Computed values

C40 CrSi₂, (10-11) slab, half a plane of Si termination above Si, from the bulk band edges by HSE06 → electron affinity 3.3 eV
orthorhombic Ba₂GaTe₅Y (No. 36), tellurium monovacancy, site at 0 0.5 0.92, multiplicity 4, Wyckoff letter a by HSE06 (remark: further charges may be stable) → transition level above valence band (+2/0) 0.47 eV, transition level below conduction band (+2/0) 0.61 eV
orthorhombic ordered Hg₀.₂₅Cd₀.₇₅Se (No. 31), cadmium self-interstitial by HSE06 (remark: further charges may be stable) → transition level above valence band (+2/+1) 1.10 eV, transition level below conduction band (+2/+1) 0.03 eV, transition level above valence band (+1/0) 1.14 eV, transition level below conduction band (+1/0) 0.00 eV
triclinic CrMoO₇V (No. 2), neutral molybdenum monovacancy, Mo-rich regime by r2SCAN+U → defect formation energy 9.6 eV